First-principles data

Crystal; Case; Theory; Remark; Result
the gas-phase reaction Al(dmap)I2 → Al(CH3)I2 + CH3N(CH3)CH2CHO; dmap: 1-dimethylamino-2-propoxide; r2SCAN+rVV10//PBE0-D3(BJ); "the same calculation in ωB97M-V missed its lab check on main-group barriers; the saddle lies below the separated products"; ΔH‡(298 K), single step 265.7 kJ mol⁻¹
the gas-phase silylation TiBr4 + SiH4 → Ti(SiH3)Br3 + HBr; -; ωB97M-V//ωB97X-D3(BJ); not checked against measurements; enthalpy barrier at 298 K with respect to the free reactants on the singlet potential energy surface 187.7 kJ mol⁻¹